r²SCAN predicts that oxygen vacancy near the a-SiO2/a-InGaZnO4 interface (0.8 Å into the amorphous InGaZnO4 from interface 1, total charge 0, reaction: among the atoms of the O vacancy + H2, a step that breaks Ga-H, In-O, In-O, In-Si and O-H and forms Ga-H, In-O, In-O and Si-H) (remark: one path at one site in one model; a more direct path may be much lower; only H's modes are counted, with one too many at the saddle; not checked against measurements) has a change in forward barrier height due to zero-point energy, for hydrogen of -0.097 eV, a change in forward barrier height due to zero-point energy, deuterated of -0.069 eV, a ZPE correction to the reverse activation energy (H) of -0.031 eV, a zero-point energy correction to the reverse barrier for deuterium of -0.022 eV, a zero-point energy correction to the reaction energy, with hydrogen of -0.066 eV and a zero-point energy correction to the reaction energy, with deuterium of -0.047 eV.

r²SCAN gives a Si dangling bond (three O back bonds) near the interface of SiO2 with the polar faces of 4H-SiC (4.6 Å into the amorphous SiO2 from interface 1, the Si face, (0001), of 4H-SiC against SiO2, total charge 0, reaction: Si• + H2O → Si-OH + H) (remark: one path at one site in one model; a higher saddle may be missing; more than one step, with one saddle converged; only H's modes are counted, with one too many at the saddle; not checked against measurements) a change in forward barrier height due to zero-point energy, for hydrogen of -0.006 eV, a change in forward barrier height due to zero-point energy, deuterated of -0.004 eV, a ZPE correction to the reverse activation energy (H) of 0.271 eV, a zero-point energy correction to the reverse barrier for deuterium of 0.191 eV, a zero-point energy correction to the reaction energy, with hydrogen of -0.277 eV and a zero-point energy correction to the reaction energy, with deuterium of -0.196 eV.

r²SCAN gives a Si dangling bond (backed by three Si, a model of the Pb1 centre) near the interface of SiO2 on (001) silicon (0.6 Å into the Si from interface 2, total charge 0, reaction: Si-H + HF → Si-F + H2) (remark: one path at one site in one model; the products have a lower arrangement; only H's modes are counted; not checked against measurements) a change in forward barrier height due to zero-point energy, for hydrogen of -0.123 eV, a change in forward barrier height due to zero-point energy, deuterated of -0.087 eV, a ZPE correction to the reverse activation energy (H) of 0.011 eV, a zero-point energy correction to the reverse barrier for deuterium of 0.008 eV, a zero-point energy correction to the reaction energy, with hydrogen of -0.134 eV and a zero-point energy correction to the reaction energy, with deuterium of -0.095 eV.